Simulation summary

We ran PBEsol on NaIn₃P₂S₂ (P4̄m2, No. 115) (remark: doubtful) and found that its total (electronic + ionic) dielectric constant is 10.

When ScPO4 (P2/c) is calculated with r2SCAN, the total (electronic + ionic) dielectric constant is 21.

When In₂TeS (Pmn2₁, No. 31) is calculated with PBEsol (remark: doubtful: it relaxed to a cell whose proportions differ from the given one's by over 8%), the total (electronic + ionic) dielectric constant is 24.

We ran r2SCAN+D4 on B3 beryllium selenide (P = 10 GPa) and found that its total (electronic + ionic) dielectric constant is 7.